Compound; Space group; Theory; avg. NN distance at the Nb site (7 neighbors) [Å]
Nb₃ZrSi₄; #6; DFT (PBEsol); 2.659
Ti2ZrNbSi4; Pm; DFT (PBE); 2.714